Simulation summary

organosilicate glass (SiCOH) with one methyl group to three Si (modelled as Si30C10O55H30), reaction Si-O + CH3OH → Si-OCH3 + H-O of one molecule with one Si-O bond, at one 1.62 Å bond picked as typical, with the attacked Si bonded to 4 O, and the leaving O to 2 Si at an angle of 136° to the bond by PBE0-D3(BJ) on r2SCAN+rVV10 geometries (remark: the glass is a bond-switching model) -> calculated band gap E<sub>g</sub> at Γ of the pristine host (no molecule present) 8.00 eV, calculated E<sub>g</sub>(Γ) of the cell in the reactant complex 7.28 eV, calculated cell bandgap at the Γ point after the reaction 7.89 eV
Nb<sub>2</sub>O<sub>5</sub> in non-crystalline form, reaction Nb-O + HBr → Nb-Br + H-O of one molecule with one Nb-O bond, for cleavage of one 2.15 Å bond chosen for its low final-state energy, with attack on Nb bound to 6 O and the leaving O bridging 3 Nb at 100° and 103° to the cleaved bond by PBE0-D3(BJ) on r2SCAN+rVV10 geometries (remark: a learned potential made the glass) -> calculated band gap E<sub>g</sub> at Γ of the pristine host (no molecule present) 4.87 eV
La<sub>2</sub>Hf<sub>2</sub>O<sub>7</sub> in non-crystalline form, reaction La-O + HF → La-F + H-O of one molecule with one La-O bond, single typical site, bond length 2.55 Å, first shell of target La: 8 O, of leaving O: 1 Hf and 3 La, angles to the bond at O: 90°, 102°, 103° by PBE0-D3(BJ) on r2SCAN+rVV10 geometries (remark: a learned potential made the glass) -> calculated band gap E<sub>g</sub> at Γ of the pristine host (no molecule present) 6.05 eV
Zn<sub>2</sub>SiO<sub>4</sub> in non-crystalline form, reaction Si-O + H2 → Si-H + H-O of one molecule with one Si-O bond, for cleavage of one 1.65 Å bond chosen for its low final-state energy, with attack on Si bound to 4 O and the leaving O bridging 1 Si and 2 Zn at 91° and 111° to the cleaved bond by PBE0-D3(BJ) on r2SCAN+rVV10 geometries (remark: a learned potential made the glass; reducing the cations instead may be far more favourable) -> calculated zone-center band gap of the transition-state supercell 3.80 eV, calculated cell bandgap at the Γ point after the reaction 4.85 eV